| formula | case | functional | remark | result |
|---|---|---|---|---|
| interstitial oxygen in amorphous gallium zinc oxide (Ga:Zn = 5:1) | site that forms a peroxide in charge state 0, with one O bonded to Ga at 2.00 Å and Zn at 2.32 Å and the other to Ga at 1.89 and 1.93 Å | r2SCAN | a learned potential made the glass; not checked against measurements, and a related check on crystals missed; one site in one model | (0/2−) thermodynamic transition level above the valence band edge 0.71 eV |
| Si(100)-(2×1), with one NH2 and one H on each dimer, and every NH2 on the same side of the row | band of the symmetric N-H stretch of NH2 bonded to Si (2 modes per cell) at the reacting site after the step N-H* + HfCl4 → N-HfCl3* + HCl, 1.2 nm² cell | r2SCAN+rVV10 | the product may have lower forms | mean harmonic wavenumber weighted by IR intensity 3487 cm^-1; fundamental frequency in the Morse oscillator model 3329 cm^-1; harmonic frequency with H replaced by D 2521 cm^-1 |
| α-cristobalite SiO₂(101) surface with 4.9 single silanols/nm² | etch step (*NH)(*O)2SiF + H2O(g) → (*NH)(*O)SiF(OH) + *OH (H2O breaking the Si-O back bond; NH in place of one of the site's O neighbours), 1.63 nm² slab model | transition-state theory on HSE06-D3(BJ)//r2SCAN+rVV10 | r2SCAN+rVV10 missed its lab check on barriers; a higher saddle may lie on the way | log₁₀ of the barrier-crossing rate (s⁻¹ per free site) from the gas phase at 25 °C and 1 Torr -18.4; log₁₀ of the barrier-crossing rate (s⁻¹ per free site) from the gas phase at 250 °C and 1 Torr -9.8; log₁₀ of the barrier-crossing rate (s⁻¹ per free site) from the gas phase at 600 °C and 1 Torr -5.1; log10 of the rate constant in s⁻¹ for passage from the adsorbed state through the TS at 25 °C -18.0; log10 of the rate constant in s⁻¹ for passage from the adsorbed state through the TS at 250 °C -5.3; log10 of the rate constant in s⁻¹ for passage from the adsorbed state through the TS at 600 °C 1.4 |
| non-crystalline In–Ga–Zn oxide with [In]:[Ga]:[Zn] = 3:2:1 | O atom (bonded to 2 In, 1 Ga and 1 Zn; 2.73 Å from the defect) at interstitial H (charge -1; as H on metal; nearest metals In at 1.7 Å, Zn at 2.8 Å, In at 3.1 Å, Ga at 3.2 Å and Ga at 3.2 Å) | r2SCAN | not checked against measurements; a learned potential made the glass; usually not the lowest form at this charge; without the cell's charged background, about 0.2 eV higher per unit of positive charge; with the core hole its sign may differ | initial-state chemical shift of the O 1s binding energy from its mean in the defect-free film -0.01 eV; initial-state O 1s core-level shift (CLS) from the same atom's binding energy in the pristine structure -0.08 eV |